DFT results

hexagonal La2AlO4 (P63/mmc) by DFT-r2SCAN → ρ 6.00 g/cm^3, energy relative to the most stable decomposition products 311 meV per atom, cohesive energy 6.45 eV per atom, DOS at E_F 0.23 per eV per atom
monoclinic CaAu3BiF2 (Pm) by DFT-r2SCAN → ρ 10.98 g/cm^3, energy relative to the most stable decomposition products 60 meV per atom, cohesive energy 4.10 eV per atom, DOS at E_F 0.20 per eV per atom
orthorhombic Co2Sb2Se5 (Pmn21) by r2SCAN+rVV10 → ρ 6.85 g/cm^3, energy relative to the most stable decomposition products 99 meV per atom, cohesive energy 3.46 eV per atom, DOS at E_F 0.39 per eV per atom
tetragonal Sr2N2S (P42/mmc) by DFT-r2SCAN → ρ 3.83 g/cm^3, energy relative to the most stable decomposition products 24 meV per atom, cohesive energy 4.58 eV per atom
Mn2Fe2AlB4 (Immm) by DFT-r2SCAN → ρ 6.05 g/cm^3, energy relative to the most stable decomposition products 61 meV per atom, cohesive energy 5.23 eV per atom, DOS at E_F 0.37 per eV per atom
monoclinic Ti6MnGe (C2/m) by DFT-r2SCAN → ρ 5.42 g/cm^3, energy relative to the most stable decomposition products 37 meV per atom, cohesive energy 4.65 eV per atom, DOS at E_F 0.80 per eV per atom
tetragonal Y2Rh3AuZn2 (P4/mmm) by r2SCAN+rVV10 → ρ 9.93 g/cm^3, energy relative to the most stable decomposition products 110 meV per atom, cohesive energy 4.77 eV per atom, DOS at E_F 0.37 per eV per atom
cubic Mo7N24 (Im-3m) by DFT-r2SCAN → ρ 3.04 g/cm^3, energy relative to the most stable decomposition products 256 meV per atom, cohesive energy 5.03 eV per atom, DOS at E_F 0.02 per eV per atom
Bi2IrO5 (C2/m) by r2SCAN+rVV10 → ρ 9.86 g/cm^3, energy relative to the most stable decomposition products 76 meV per atom, cohesive energy 4.51 eV per atom, DOS at E_F 0.07 per eV per atom
orthorhombic NbSn2Bi (Pbcm) by r2SCAN+rVV10 → ρ 9.08 g/cm^3, energy relative to the most stable decomposition products 84 meV per atom, cohesive energy 4.10 eV per atom, DOS at E_F 0.27 per eV per atom
ReB2-type manganese diboride by DFT-r2SCAN → ρ 5.53 g/cm^3, energy relative to the most stable decomposition products 107 meV per atom, cohesive energy 5.44 eV per atom, DOS at E_F 0.23 per eV per atom [experiment: MnB2 (P6/mmm): density = 5.37 g/cm³ (X-ray density)]
orthorhombic HgBH3Te (Pnma) by r2SCAN+rVV10 → ρ 5.72 g/cm^3, energy relative to the most stable decomposition products 81 meV per atom, cohesive energy 2.75 eV per atom
perovskite strontium cobaltite by DFT-r2SCAN → ρ 5.88 g/cm^3, cohesive energy 4.95 eV per atom, DOS at E_F 0.517 per eV per atom [experiment: density = 5.605 g/cm³ (perovskite, from unit-cell volume)]
PdGaF7 (Immm) by r2SCAN+rVV10 → ρ 4.83 g/cm^3, energy relative to the most stable decomposition products 291 meV per atom, cohesive energy 3.31 eV per atom
monoclinic Ca2Bi2O2Se3 (C2/m) by DFT-r2SCAN → ρ 6.13 g/cm^3, energy relative to the most stable decomposition products 17 meV per atom, cohesive energy 4.10 eV per atom
SrCuIn5 (Cmcm), no spin by DFT-r2SCAN → ρ 6.71 g/cm^3, cohesive energy 2.83 eV per atom, DOS at E_F 0.269 per eV per atom
orthorhombic CdInSiO4F (P212121), no spin by DFT-r2SCAN → ρ 5.69 g/cm^3, cohesive energy 4.81 eV per atom
orthorhombic W2SiO6 (Pnma) by DFT-r2SCAN → ρ 8.10 g/cm^3, energy relative to the most stable decomposition products 133 meV per atom, cohesive energy 6.46 eV per atom
monoclinic FeMoF6 (P2/c) by r2SCAN+U → ρ 4.16 g/cm^3, energy relative to the most stable decomposition products 8 meV per atom
orthorhombic PrCoGa2 (Cmmm) by DFT-r2SCAN → ρ 7.27 g/cm^3, energy relative to the most stable decomposition products 97 meV per atom, DOS at E_F 0.56 per eV per atom
Sn2NbTe6 (Pm) by r2SCAN+rVV10 → ρ 6.60 g/cm^3, energy relative to the most stable decomposition products 40 meV per atom, cohesive energy 3.49 eV per atom, DOS at E_F 0.17 per eV per atom
SnW2Se6 (P312) by r2SCAN+rVV10 → ρ 7.72 g/cm^3, energy relative to the most stable decomposition products 6 meV per atom, cohesive energy 4.60 eV per atom, DOS at E_F 0.03 per eV per atom
antifluorite dimagnesium carbide by DFT-r2SCAN → ρ 2.53 g/cm^3, cohesive energy 3.52 eV per atom [experiment: density = 2.503 g/cm³ (cubic)]
rhombohedral ScCr2N2 (R-3m) by DFT-r2SCAN → ρ 5.29 g/cm^3, energy relative to the most stable decomposition products 115 meV per atom, cohesive energy 5.23 eV per atom, DOS at E_F 0.02 per eV per atom